First-principles data

According to HSE06 ΔSCF on r2SCAN+rVV10 geometries, a C atom (bonded to 3 C and Ru; one of 3 alike) of intact adsorbed (2,4-dimethylpentadienyl)(ethylcyclopentadienyl)ruthenium on hydroxylated monoclinic HfO2(-111), with 2.3 terminal OH and 2.3 bridging OH per nm² (coverage 0.76 per nm²) (remark: not checked against measurements) has a core-level C 1s binding-energy shift (relative to C bonded to 3 C and Ru in gaseous Ru(EtCp)(dmpd), a mean over 3 such atoms) of 0.02 eV.
According to r2SCAN ΔSCF on r2SCAN+rVV10 geometries, a C atom (bonded to 2 H and 2 C; one of 2 alike) of intact adsorbed butanal on a-Si₃N₄ with 4.3 NH₂ sites and 4.3 NH sites per nm² of surface (coverage 0.86 per nm²) (remark: not checked against measurements; one small patch, and a learned potential made the glass; the surface is metastable, as it has a lower form; at best metastable, as a reacted form is lower) has a core-level C 1s binding-energy shift (relative to C bonded to 2 H and 2 C in gaseous butanal, a mean over 2 such atoms) of -1.47 eV, an initial-state part of the C 1s shift (relative to C bonded to 2 H and 2 C in gaseous butanal, a mean over 2 such atoms) of -0.42 eV and a final-state (screening) part of the C 1s shift (relative to C bonded to 2 H and 2 C in gaseous butanal, a mean over 2 such atoms) of -1.05 eV.
According to HSE06 ΔSCF on r2SCAN+rVV10 geometries, a C atom (in C8H17FeN2; bonded to 3 H and C; C-C 1.50 Å) of the adsorbed product of the step O-H* + Fe(iPr-amd)2 → O-Fe(iPr-amd)* + HiPr-amd (iPr-amd = N,N'-diisopropylacetamidinato) on α-cristobalite SiO2(101) with 4.9 single silanols per nm² (coverage 0.61 per nm²) (remark: not checked against measurements; the product may have lower forms; less sure, as electrons probably drifted into a level that the hole pulls down) has a shift in C 1s core ionisation energy relative to carbon attached to 4 H in CH₄ gas of -0.01 eV.
At the PBEsol ΔSCF on r2SCAN+rVV10 geometries level, a C atom (in C12H33N4Zr; bonded to 3 H and C; C-C 1.52 Å; one of 3 alike) of reacted Zr(NEtMe)4 (turned into C12H33N4Zr (with H from the slab, on O)) on amorphous Al₂O₃ with 7.2 OH groups/nm² (coverage 0.45 per nm²) (remark: not checked against measurements; one small patch, and a learned potential made the glass; the surface is metastable, as it has a lower form; other products may be lower) shows a ΔEB(C 1s) versus C bonded to 3 H and C in Zr(NMeEt)4 vapour of 0.13 eV.
According to PBEsol ΔSCF on r2SCAN+rVV10 geometries, a C atom (in C9H24HfN3; bonded to 2 H, N and C; one of 3 alike) of the adsorbed product of the step O-H* + Hf(NEtMe)4 → O-Hf(NEtMe)3* + HNEtMe on hydroxylated m-ZrO₂(-111) with 2.3 terminal OH, 2.3 bridging OH and 2.3 H₂O per nm² (coverage 0.75 per nm²) (remark: not checked against measurements; the product may have lower forms) has a ΔBE(C 1s) vs. gas-phase TEMAHf (reference C bonded to 2 H, N and C) of -0.81 eV.